formula & space group & system & functional & computed band gap [eV] & measured \\
\hline
B4N2PSb & #8 & - & DFT-HSE06 & 0.00 & - \\
Fe2MnB2 & P4/mbm & - & HISS & 0.00 & - \\
C10F8 & #14 & at 0.5 GPa & HSE06+D3(BJ) & 4.04 & - \\
cinnabar (HgS) & P3221 & - & DFT (LDA) & 1.03 & band gap = 2.1 eV (red form) \\